DFT results

KGe3As3 (#62) by a photovoltaic cell's simulation (drift-diffusion, with HSE06's gap and AMSET on r²SCAN's bands) → monochromatic cell efficiency η at 450 nm 21.44 %, FF (laser, λ = 450 nm) 79 %, Isc per watt of incident laser power at 450 nm 363 mA/W, open-circuit voltage (VOC) at a laser wavelength of 450 nm 0.75 V
InAlO3 (#194) by G0W0 with the Bethe-Salpeter equation (from r²SCAN) → G0W0-BSE energy of the first direct exciton 4.95 eV, theoretical exciton binding energy included in the optical gap 0.31 eV